Sb2SeTe2 (R3m), neutral Sb-on-Te antisite (3-fold site), 35-atom cell by revPBE => computed energy gap between occupied and unoccupied states 0.000 eV
zincblende gallium(III) antimonide (F-43m), Hg_{Ga} defect, 1 in 16 by PBE+D3(BJ) => computed energy gap between occupied and unoccupied states 0.000 eV
CdZn2In2O6 (R3m), Zn_{In}⁰ defect (5-fold site), 44-atom cell by HSE06+D3(BJ) => computed energy gap between occupied and unoccupied states 1.324 eV, cell spin magnetic moment 1 Bohr magnetons, maximum spin magnetic moment on a single atom 0.747 Bohr magnetons
In2AlP2Sb (P3m1), V_{In}⁰ defect (site 1 of 4), 36-atom cell by PBE+D3(BJ) => computed energy gap between occupied and unoccupied states 0.000 eV
NaLiC2 (C2), V_{C}⁰ defect (site 3 of 3), 24-atom cell by PBE0@PBE => computed energy gap between occupied and unoccupied states 2.564 eV, cell spin magnetic moment 2 Bohr magnetons, maximum spin magnetic moment on a single atom 0.471 Bohr magnetons
Ge5Si3 (P3m1), V_{Ge}⁰ defect (site 2 of 5), 32-atom cell by PBE (remark: doubtful: the moment doesn't fit the electron count, so bands are partly filled on this k-mesh) => computed energy gap between occupied and unoccupied states 0.000 eV
TaNb3N4 (Pmm2) by HSE06 (remark: doubtful: the step to a band edge, which was taken from another method's bands, may not hold here) => computed energy gap between occupied and unoccupied states 0.000 eV
In2BPAs2 (I-4m2), Ge substituting for B, 1 in 5 by PBE (remark: doubtful: the moment doesn't fit the electron count, so bands are partly filled on this k-mesh) => computed energy gap between occupied and unoccupied states 0.000 eV
Zn3TeO6 (trizinc tellurate) (R3), V_{Te}⁰ defect, 40-atom cell by HSE06+D3(BJ) => computed energy gap between occupied and unoccupied states 1.252 eV, cell spin magnetic moment 6 Bohr magnetons, maximum spin magnetic moment on a single atom 0.769 Bohr magnetons
RbPb2PBr2 (P-6m2), Se_{Br} defect, 12.5% Se by HSE06 => computed energy gap between occupied and unoccupied states 0.000 eV
W2MoS6, Bi_{W} defect (site 1 of 2) in a sheet, 25% Bi by HSE03 => computed energy gap between occupied and unoccupied states 0.000 eV
Sb4Se3Te3 (P-1), V_{Sb}⁰ defect (next to 2 Se and 4 Te), 30-atom cell by r2SCAN+rVV10 => computed energy gap between occupied and unoccupied states 0.000 eV
K2GeAs2 (Ibam), V_{As}⁰ defect, 30-atom cell by r2SCANh => computed energy gap between occupied and unoccupied states 0.818 eV, cell spin magnetic moment 1 Bohr magnetons, maximum spin magnetic moment on a single atom 0.136 Bohr magnetons
BiAsSeTe2 (R3m) by rVV10 => computed energy gap between occupied and unoccupied states 0.152 eV
Sn3GeO8 (P2/m), V_{O}⁰ defect (site 1 of 4), 24-atom cell by PBE => computed energy gap between occupied and unoccupied states 0.029 eV
In2CS (R3m), Hg_{In} defect (3-fold site), 7.14% Hg by PBEsol (remark: doubtful: the moment doesn't fit the electron count, so bands are partly filled on this k-mesh) => computed energy gap between occupied and unoccupied states 0.000 eV
Ge5Si11 (Pm) by GFN1-xTB (tight binding) => computed energy gap between occupied and unoccupied states 0.000 eV
In2AlAs3 (I-4m2), Te substituting for As (next to 2 Al and 2 In), 16.7% Te by LDA => computed energy gap between occupied and unoccupied states 0.000 eV
BiTe (bismuth monotelluride) (P-3m1) by PBE+D3(BJ) => computed energy gap between occupied and unoccupied states 0.053 eV
KNaLi6Pb2O8 (P1) by B3LYP => computed energy gap between occupied and unoccupied states 3.187 eV
Ge3Si5 (P3m1), H_{i}⁰ defect, 32-atom cell by GFN1-xTB (tight binding) (remark: doubtful: a missing or small moment may come from starting with too little spin, or none) => computed energy gap between occupied and unoccupied states 0.000 eV
InGaN2 (R3m), Pb_{Ga} defect, 1 in 7 by LDA => computed energy gap between occupied and unoccupied states 0.000 eV
In2GaAl2Sb5 (Cm), Hg_{In} defect (site 1 of 2), 25% Hg by PBEsol => computed energy gap between occupied and unoccupied states 0.000 eV
rhombohedral bismuth triselenide by LDA => computed energy gap between occupied and unoccupied states 0.065 eV